ScPd$_5$Ag$_2$(100) surface (I4/mmm) (9.9 Å thin film) was studied in hybrid DFT (HSE06) (remark: doubtful: it includes the strain energy of another functional's geometry), where its surface energy σ equals 1.37 J m⁻².
ordered Si$_{0.5}$Sn$_{0.5}$ (P4$_3$22) was studied in GW (G₀W₀@r²SCAN), where its theoretical smallest valence-to-conduction band gap at the same k-point equals 0.467 eV.
Within r²SCAN+rVV10, ScNi$_2$Sb(10$\bar{1}$0) surface (P6$_3$/mmc) (3.6 Å thin film) is found to have a near-Fermi-level density of states (DOS, window half-width ≈ 0.2 eV) of 0.562 states/eV per atom.
Within DFT (PBEsol), a neutral yttrium-site vacancy (6-fold site) in Y$_8$BTe$_4$S$_3$ (R$\bar{3}$m) (32-site supercell, all Δμ = 0 relative to the elemental phases) is found to have a defect formation enthalpy ΔH$_f$ of 2.99 eV.
A neutral native scandium interstitial in Mg$_2$Sc$_3$Hf (P4/mmm) (24-site supercell, all Δμ = 0 relative to the elemental phases) was studied in rev-vdW-DF2 (remark: doubtful: it includes the strain energy of another functional's geometry), where its defect formation enthalpy ΔH$_f$ equals 2.82 eV.
An atomically thin sheet of HfSSe (C2/m) (5-layer) was studied in HSE06+D3(BJ), where its ionization energy equals 6.38 eV.
W$_2$RuPt (I4/mmm) was studied in r²SCAN+SOC, where its near-Fermi-level density of states (DOS, window half-width ≈ 0.4 eV) equals 0.464 states/eV per atom.
Within r²SCAN-L, TaTiNb$_5$Pd (Immm) is found to have a near-Fermi-level density of states (DOS, window half-width ≈ 0.4 eV) of 1.287 states/eV per atom.
ordered InP$_{0.8}$As$_{0.2}$(100) surface (I$\bar{4}$) (9.3 Å thin film) was studied in DFT (r2SCAN), where its theoretical band gap equals 1.17 eV.
Within optB88-vdW, Ba$_2$Se$_3$(010) surface (P$\bar{1}$) (9.8 Å thin film) is found to have a conduction band minimum below the vacuum level of 2.30 eV.
The (100) surface of Al2O3 (Cmc21) (9.7 Å film) was studied in DFT (PBEsol), where its conduction band minimum below the vacuum level equals 6.25 eV. As measured, Al2O3 (phase not stated) has an electron affinity of 1.92 eV.
Within hybrid DFT (HSE06), a neutral zirconium-site vacancy (site 2 of 2) in Zr$_3$Ta$_5$C$_8$ (C2/m) (48-site supercell, all Δμ = 0 relative to the elemental phases) (remark: doubtful: it includes the strain energy of another functional's geometry) is found to have a defect formation enthalpy ΔH$_f$ of 6.81 eV.